Simulation summary

* clean GaAs(001) β2(2×4), reaction H2(g) → H* + H* (dissociative adsorption) at the two atoms of one dimer (bare As and bare As), upper dimer, 2.55 nm² supercell: r²SCAN+rVV10 R_H–As (product, shorter of two bonds formed) 1.51 Å, interatomic distance of the longer of the two new H-As bonds after the reaction 1.53 Å